First-principles data

Task: estimate the r2SCAN meta-GGA result for PtAu₂Sn₂Bi₂ (C2/m, monoclinic).
Answer: E_form -0.1 eV/atom

Task: estimate the r2SCAN+rVV10 result for CsK₂Ca₂Cl₇ (I4/mmm, tetragonal).
Answer: energy above the hull (EAH) 34 meV per atom, cohesive energy Ec 3.92 eV/atom and density 2.40 g/cm3